According to r²SCAN, the point defect V_In⁰ (site 2 of 5) in Al₃In₅As₈ (Cm, No. 8) (32-atom cell, from the pure elements) (remark: doubtful) has a formation energy of 3.7 eV. According to HSE06, a neutral Rh vacancy in SrRh4P3 (P4/mmm) (32-atom cell, from the pure elements) (remark: doubtful: it includes the strain energy of another functional's geometry) has a formation energy of 2.7 eV. At the PBEsol level, the point defect Co_Ta⁰ in Co₂TaB₄ (Immm, No. 71) (35-atom cell, from the pure elements) shows a formation energy of 3.0 eV. According to r²SCAN, the point defect V_Hf⁰ in AlCrHfC (P-6m2, No. 187) (32-atom cell, from the pure elements) has a formation energy of 4.5 eV. At the HSE06 level, a neutral Cu vacancy (site 1 of 2) in InCu3O2 (Ibam) (36-atom cell, from the pure elements) (remark: doubtful: it includes the strain energy of another functional's geometry) shows a formation energy of 0.3 eV. According to PBEsol, the point defect Mg_Cu⁰ in Cu₂Mg₂Ca (C2/m, No. 12) (45-atom cell, from the pure elements) has a formation energy of 0.7 eV. According to PET-OMat-S (machine-learned potential), a neutral As-on-Li antisite in LiCaAs (P4/nmm) (24-atom cell, from the pure elements) has a formation energy of 2.5 eV. According to r²SCAN, the point defect V_Te⁰ (next to 2 Cd and 2 Mg) in ZnCdMg₂Te₄ (Pmm2, No. 25) (32-atom cell, from the pure elements) has a formation energy of 3.0 eV.